Compound & Symmetry & System & Functional & Remark & Result \\
\hline
orthorhombic BaCu3O4 & Cmmm, #65 & +4.5% uniaxial strain along [001], other dimensions held & PBEsol & doubtful: two programs disagree under PBEsol & total energy per atom referenced to zero strain 5.729 meV/atom \\
trigonal CaI6RbSb & P312, #149 & - & r2SCAN & without LO-TO splitting & highest-frequency Γ mode without LO–TO splitting 185 cm^-1 \\
trigonal TiW2 & P-3m1, #164 & - & AM05 & - & calculated band gap E_g 0.00 eV \\
orthorhombic Sc2SnZn2 & Cmmm, #65 & - & HSE06 & - & calculated band gap E_g 0.00 eV \\
cubic CaCu4Pd & F-43m, #216 & on the lattice of CaPdAg4 & rSCAN & - & average DOS within approximately ±0.2 eV of the Fermi level 0.340 states/eV per atom \\
rhombohedral As2Cd2Sr & R-3m, #166 & - & PET-MAD-S 1.6 (machine-learned potential) & - & E_f -0.61 eV atom⁻¹ \\
rhombohedral Se8Sn3Te & R-3m, #166 & - & r2SCAN+D3(BJ) & doubtful: the gap is so narrow that the bands may be crossed or inverted & calculated smallest direct gap 0.773 eV \\
AlB2P2As & I-4m2 & - & r2SCAN & - & hole conductivity effective mass (directional harmonic mean) 0.288 mₑ \\
trigonal S5TeV2Zr & P3m1, #156 & - & PBEsol+DMFT & - & maximum dynamically screened moment of a d shell in the paramagnetic state 0.653 μB; largest instantaneous d-shell magnetic moment 1.911 μB; quasiparticle mass renormalization 1.632 \\
rhombohedral La2PtS & R-3m, #166 & on the lattice of La2PtSe & PET-OMat-S (machine-learned potential) & without LO-TO splitting & highest-frequency Γ mode without LO–TO splitting 165 cm^-1 \\
tetragonal AuCu3Pd2 & P4/mmm, #123 & - & MACE-MPA-0 (machine-learned potential) & without LO-TO splitting & highest-frequency Γ mode without LO–TO splitting 196 cm^-1 \\
ilmenite-type MgSnO3 & R-3 & - & rigid-ion Morse (force field) & - & V/N 11.5 Å³ per atom \\
tetragonal AlPt2Rh & P4/mmm, #123 & - & PBEsol & - & elastic stiffness constant C13 191.3 GPa; elastic stiffness constant C33 356.2 GPa; elastic stiffness constant C44 143.0 GPa; ν_VRH 0.301; speed of sound (longitudinal, polycrystalline) 5.159 km s⁻¹; transverse sound velocity v_t of the polycrystalline aggregate 2.752 km s⁻¹ \\
ScPdNi4 & F-43m & - & r2SCAN & - & V/N 12.6 Å³ per atom \\
tetragonal FeGeK2Te4 & I-42m, #121 & +1% uniaxial strain along [001], other dimensions held & M06-SX & doubtful: the cell isn't fully relaxed & calculated band gap E_g 1.23 eV \\
wurtzite CdO & P6_3mc, #186 & - & LDA & - & lowest zone-center optical phonon frequency (negative if imaginary) 54.29 cm^-1 \\